Compound & Space group & System & Theory & Remark & Result \\
\hline
Hf$_{4}$ZrS$_{10}$ & C2/m, monoclinic & - & r²SCAN+D3(BJ) & - & lattice constant a 13.30 Å; lattice constant b 3.630 Å; lattice constant c 13.87 Å; β of the conventional cell 93.23 ° \\
NpIrSn & P$\bar{6}$2m, hexagonal & gallium replacing tin (Ga$_{Sn}$), 11.1% Ga-doped & GGA-PBEsol & - & lattice constant a 7.246 Å; lattice constant c 3.982 Å; mean distance from the doped site to its 4 nearest neighbours 2.657 Å; change in volume per atom -1.153 % \\
K$_{3}$LaF$_{6}$ & C2/m, monoclinic & titanium replacing lanthanum (Ti$_{La}$), 1 out of 4 & GGA-PBEsol & - & lattice constant a 11.36 Å; lattice constant b 6.522 Å; lattice constant c 6.447 Å; mean distance from the doped site to its 6 nearest neighbours 1.984 Å; change in volume per atom -4.039 % \\
Y$_{3}$CuO$_{6}$ & P$\bar{1}$, triclinic & - & GGA-PBEsol & - & lattice constant a 3.565 Å; lattice constant b 5.365 Å; lattice constant c 6.773 Å \\
MnNi$_{5}$ & Fmmm, orthorhombic & - & r²SCAN & doubtful & lattice constant a 5.006 Å; lattice constant b 5.007 Å; lattice constant c 20.90 Å \\
3R-AgInO$_{2}$ & - & chromium replacing indium (Cr$_{In}$), 1 out of 7 & r²SCAN & - & lattice constant a 3.243 Å; lattice constant c 18.88 Å; mean distance from the doped site to its 6 nearest neighbours 2.019 Å; change in volume per atom -2.832 % \\
Sr$_{2}$Ir$_{3}$Rh & R$\bar{3}$m, rhombohedral & - & r²SCAN & - & lattice constant a 5.395 Å; lattice constant c 13.62 Å; density 12.40 g/cm³; mean distance to the nearest neighbour 2.863 Å; mean distance from Sr to its 16 nearest neighbours 3.231 Å \\
MgScZr & P4/nmm, tetragonal & - & r²SCAN & - & lattice constant a 3.236 Å; lattice constant c 13.41 Å \\
WCo$_{2}$Ni & P4/mmm, tetragonal & - & r²SCAN & - & lattice constant a 3.622 Å; lattice constant c 3.468 Å \\
MnCN$_{2}$ & R$\bar{3}$m, rhombohedral & germanium replacing nitrogen (Ge$_{N}$), 1 out of 16 & r²SCAN & - & lattice constant a 3.383 Å; lattice constant c 14.51 Å; mean distance from the doped site to its nearest neighbour 1.785 Å; change in volume per atom 5.151 % \\
Pt$_{2}$B & P6$_{3}$/mmc, hexagonal & tantalum replacing platinum (Ta$_{Pt}$), 1 out of 16 & r²SCAN & - & lattice constant a 2.973 Å; lattice constant c 10.17 Å; mean distance from the doped site to its 3 nearest neighbours 2.479 Å; change in volume per atom 1.425 % \\
Ti2GeO6 & P42/mnm & Bi substituting for Ti, 1 in 8 & r²SCAN & - & lattice constant a 4.574 Å; lattice constant c 8.954 Å; mean distance from the doped site to its 6 nearest neighbours 2.159 Å; change in volume per atom 3.465 % \\
Sr$_{2}$Cu & Pnma, orthorhombic & calcium replacing strontium (Ca$_{Sr}$) (site 1 of 2), 1 out of 16 & r²SCAN & - & lattice constant a 6.863 Å; lattice constant b 4.312 Å; lattice constant c 15.52 Å; mean distance from the doped site to its 3 nearest neighbours 3.059 Å; change in volume per atom -1.595 % \\
TiAu2 & I4/mmm & Cd substituting for Au, 1 in 18 & r²SCAN & - & lattice constant a 3.439 Å; lattice constant c 8.620 Å; mean distance from the doped site to its 10 nearest neighbours 2.862 Å; change in volume per atom 0.730 % \\
Ca$_{2}$GaGeAs & P2$_{1}$/m, monoclinic & - & r²SCAN & - & lattice constant a 7.362 Å; lattice constant b 4.141 Å; lattice constant c 8.931 Å; density 3.801 g/cm³; mean distance to the nearest neighbour 2.595 Å; β of the conventional cell 107.4 ° \\
CsVMo2O8 & P-3 & - & r²SCAN & - & lattice constant a 5.704 Å; lattice constant c 8.002 Å \\
Mg$_{2}$Y$_{3}$Au$_{3}$In & Cm, monoclinic & mercury replacing gold (Hg$_{Au}$) (next to 2 In, 4 Mg and 3 Y), 1 out of 9 & r²SCAN & - & lattice constant a 7.682 Å; lattice constant b 13.19 Å; lattice constant c 4.056 Å; mean distance from the doped site to its 9 nearest neighbours 2.949 Å; change in volume per atom 0.726 % \\
ScHfPd$_{4}$Ga$_{2}$ & P$\bar{6}$m2, hexagonal & - & r²SCAN & - & lattice constant a 4.272 Å; lattice constant c 8.550 Å \\
Pb$_{2}$TiZrO$_{6}$ & Pmm2, orthorhombic & - & HSE & - & lattice constant a 4.005 Å; lattice constant b 7.924 Å; lattice constant c 4.365 Å; density 7.784 g/cm³; mean distance to the nearest neighbour 2.020 Å; mean distance from Zr to its 6 nearest neighbours 2.114 Å \\
W$_{2}$N & P6$_{3}$/mmc, hexagonal & - & r²SCAN & - & lattice constant a 2.852 Å; lattice constant c 10.32 Å \\
SbSeCl & - & sulfur replacing chlorine (S$_{Cl}$) in a sheet, 1 out of 12 & r²SCAN & - & lattice constant a 4.023 Å; height between the outermost atoms 3.492 Å; mean distance from the doped site to its 3 nearest neighbours 2.620 Å; change in area per atom 0.859 % \\
GaSiP & Cm, monoclinic & - & HSE & - & lattice constant a 6.665 Å; lattice constant b 3.848 Å; lattice constant c 9.754 Å; density 3.512 g/cm³; mean distance to the nearest neighbour 2.328 Å; mean distance from Ga to its 4 nearest neighbours 2.377 Å \\
La$_{2}$In & Pnma, orthorhombic & - & r²SCAN & - & lattice constant a 7.082 Å; lattice constant b 5.583 Å; lattice constant c 10.03 Å; density 6.579 g/cm³; mean distance to the nearest neighbour 3.322 Å; shortest distance between two atoms 3.265 Å \\
Mn4Fe2GeSi & P-4m2 & - & GGA-PBEsol & doubtful & lattice constant a 3.944 Å; lattice constant c 5.590 Å \\